Calculated properties

C_N substitution in the TiN(001)/amorphous HfO2/TiN(001) sandwich containing 5.2 extra O per nm², topmost electrode plane facing the oxide at interface 1, 1 Hf + 5 Ti ligands, Ns = 8.6×10¹³ cm⁻² by LAK (remark: one site in one model; not checked against measurements) → formation energy at the electrode Fermi level, referenced to graphite and molecular N2 2.18 eV
H at O's lattice site in an m-HfO2(010) stack between Mo(110) electrodes, within the monoclinic HfO2 layer, d = 9.7 Å from the electrode's outermost plane, interface 1, 3 Hf neighbours, 9.4×10¹³ cm^-2 by r2SCAN (remark: one site in one model; not checked against measurements) → E^f at EF of the metal electrode, vs. H2 and O2 molecules 5.42 eV
La on Hf's site in a stack of amorphous HfO2 and amorphous SiO2 between TiN(001) electrodes with 1.7 more O per nm², 8.7 Å from the electrode's outer plane at interface 1 (with the amorphous HfO2) and 3.5 Å from the boundary between the oxides, in the amorphous HfO2, at a site bonded to 7 O, 8.6×10¹³ per cm² by HSE06 (remark: one site in one model; includes a wider rearrangement of the stack; a lone defect's would differ; a hybrid's energy for a metal is a doubtful reference; not checked against measurements) → ΔE_form (Fermi level of the electrode, dhcp La and hcp Hf reference phases) -0.25 eV
interstitial N in an Mo(110)-electroded amorphous Al2O3 stack with an areal O excess of 6.2 nm⁻², site 6.8 Å from the electrode's outer plane (interface 1, in a-Al2O3), 8.9×10¹³ /cm² by LAK (remark: one site in one model; includes a wider rearrangement of the stack; a lone defect's would differ; only one void was searched; not checked against measurements) → defect formation energy at the electrode Fermi level, referenced to N2 molecules 2.07 eV
N_O in an amorphous-Al2O3 stack between TiN(001) electrodes carrying 5.2×10¹⁴ additional O per cm², N = 8.6×10¹³ cm⁻², a-Al2O3 site coordinated to 3 Al, 5.3 Å from the electrode's outermost plane at interface 1 by LAK (remark: one site in one model; the defect moves or rebonds away from this site; includes a wider rearrangement of the stack; a lone defect's would differ; not checked against measurements) → E^f at EF of the metal electrode, vs. N2 and O2 molecules 4.51 eV
C interstitial in an Ru(0001)-electroded amorphous Al2O3 stack, 1.1 Å from the outermost atomic plane of the electrode at interface 1, 10.5×10¹³ cm⁻² by LAK (remark: one site in one model; not checked against measurements) → formation energy at the electrode's Fermi level (against graphite) 0.60 eV